First-principles data

## delta3-molybdenum mononitride, -1% uniaxial strain along [0001]
PBE results
near-Fermi-level density of states (DOS, window half-width ≈ 0.4 eV): 0.399 states/eV per atom
σ (uniaxial, tension positive): -5.870 GPa

## cupric oxide (#129)
rev-vdW-DF2 results
near-Fermi-level density of states (DOS, window half-width ≈ 0.4 eV): 0.496 states/eV per atom

## Ag3As (P63cm), +1.5% biaxial strain in the (0001) plane
PBEsol results
near-Fermi-level density of states (DOS, window half-width ≈ 0.4 eV): 0.235 states/eV per atom
strain energy per atom: 3.088 meV/atom
⟨σ_∥⟩ (tension positive): 1.867 GPa

## Ga6Se2Te7 (C2/m)
rev-vdW-DF2 results
near-Fermi-level density of states (DOS, window half-width ≈ 0.4 eV): 0.381 states/eV per atom